Simulation summary

- Sc4C2SSe (P-6m2), N dopant on a C site, substituted fraction x = 1/8: r2SCAN+SOC (remark: doubtful: it includes the strain energy of another functional's geometry) ΔE_sub -2.44 eV
- SrScAgTe3 (P21/m): PET-OMat-S (machine-learned potential) isotropic shear modulus μ (Hill approximation) 15.80 GPa, Young's modulus (Voigt–Reuss–Hill average) 41.11 GPa, Poisson's ratio (Voigt–Reuss–Hill average) 0.301, longitudinal wave velocity of the polycrystalline aggregate 3.118 km s⁻¹, S-wave velocity of the polycrystalline material 1.663 km s⁻¹, Debye temperature from elastic constants 177.6 K
- Ta3Cu2Al3 (P3m1): PBEsol (remark: without LO-TO splitting) maximum zone-center phonon frequency (no LO-TO splitting) 345 1/cm
- IrSF (R3m), Sb substituting for S, 1 in 16: r2SCAN+D3(BJ) ΔE_sub 1.77 eV
- Y2C (diyttrium carbide), (001)-cut slab, thickness ≈ 8 Å, Lu substituted for the outermost Y: HSE06 vacuum work function 2.84 eV
- Sn4Au3AgLa2 (P-4m2), neutral Sn monovacancy (site 1 of 3), 30 atoms per supercell, pure elements as reference: r²SCAN formation enthalpy 0.68 eV
- In2PdIrBa (P4/nmm): PET-OMat-S (machine-learned potential) formation enthalpy -0.42 eV atom⁻¹
- SrMg2Ir4Si4 (I-42m), neutral Mg vacancy, 33-atom cell, from the pure elements: PET-OMat-S (machine-learned potential) formation enthalpy 1.82 eV
- NbSe2Cl2 (P-1), sheet, 1 layer: HSE12s calculated Eg (direct) 2.139 eV
- Ag7Pd2(10-10) surface (P-31m), thickness t = 4.3 Å: GAM (remark: doubtful) vacuum work function 4.16 eV
- TiSnBa2O6 (Fm-3m): PBEsol calculated widest DOS gap near the Fermi level EF 2.983 eV, calculated energy gap between occupied and unoccupied states 2.983 eV
- α-CTa2 (P-3m1): r²SCAN formation enthalpy -0.72 eV atom⁻¹; vs expt.: formation enthalpy = -51 kcal/mol (298 K)
- IrBa(11-20) surface (P6_3/mmc), thickness t = 10.9 Å: r²SCAN mean nearest-neighbour (NN) spacing 2.810 Å, extent of the slab's atomic coordinates along the surface normal 9.130 Å, shortest interatomic contact 2.413 Å
- Zr2In (P63/mmc), neutral H interstitial, 36-atom cell, Zr-rich: N12 (remark: doubtful: it includes the strain energy of another functional's geometry) formation enthalpy -0.28 eV
- Ba2FeGe2O7 (P-421m), neutral Ba vacancy, 48-atom cell: r²SCAN mean outward displacement of first-shell atoms from the defect site 0.223 Å, max. displacement of host atoms 0.362 Å
- W2Nb2S7Se (P3m1), Sb dopant on a S site (site 7 of 7), 14.3% Sb-doped: GFN1-xTB (tight binding) (remark: doubtful: it relaxed to a cell whose proportions differ from the given one's by over 8%) density of states within about 0.4 eV of the Fermi energy 0.593 states/eV per atom